r2SCAN+rVV10 gives Cs4TlSbCl12 (#141) a bulk over shear modulus of 1.83, a longitudinal sound speed of 2.56 km/s, a transverse sound speed of 1.44 km/s, a mean sound speed of 1.60 km/s, a Debye temperature of 153 K and a minimum lattice thermal conductivity of 0.31 W/(m K). r2SCAN gives YAgGa2Al (#119) (remark: metallic, and in good metals electrons carry most of the heat) a bulk over shear modulus of 1.62, a longitudinal sound speed of 5.10 km/s, a transverse sound speed of 2.96 km/s, a mean sound speed of 3.29 km/s, a Debye temperature of 367 K and a minimum lattice thermal conductivity of 0.86 W/(m K). r2SCAN gives Ga2MoO6 (#136) a bulk over shear modulus of 2.12, a longitudinal sound speed of 7.78 km/s, a transverse sound speed of 4.18 km/s, a mean sound speed of 4.67 km/s, a Debye temperature of 639 K and a minimum lattice thermal conductivity of 1.9 W/(m K). r2SCAN predicts that Pd9Ga2Bi (#123) (remark: metallic, and in good metals electrons carry most of the heat) has a bulk over shear modulus of 3.81, a longitudinal sound speed of 4.35 km/s, a transverse sound speed of 1.92 km/s, a mean sound speed of 2.17 km/s, a Debye temperature of 259 K and a minimum lattice thermal conductivity of 0.73 W/(m K).